[r2SCAN meta-GGA] germanium (Ge) (Fd-3m, cubic), ordered Si-for-Ge substitution (1 per 32 Ge sites), cell formula Ge31Si, SG I-43m, charge 0, tensile axis [111], other σ_ij = 0 (remark: on a coarse k-mesh that may miss the band edges): band gap at the r2SCAN peak stress (highest occupied to lowest unoccupied level, zero if the solute adds carriers) = 0.00 eV
[r2SCAN meta-GGA] aluminum arsenide (AlAs) (F-43m, cubic), cleavage along the (111) plane, cleaved between atomic layers 2.46 Å apart, one surface Al-terminated and the other As-terminated (remark: on a k-mesh that may miss the band edges): theoretical energy gap E_g with the separation across the cleavage plane rigidly increased by 1.05 Å = 0.80 eV, theoretical energy gap E_g with the separation across the cleavage plane rigidly increased by 1.4 Å = 0.38 eV, theoretical energy gap E_g with the separation across the cleavage plane rigidly increased by 1.9 Å = 0.00 eV, theoretical energy gap E_g with the separation across the cleavage plane rigidly increased by 2.6 Å = 0.00 eV, theoretical energy gap E_g with the separation across the cleavage plane rigidly increased by 3.6 Å = 0.00 eV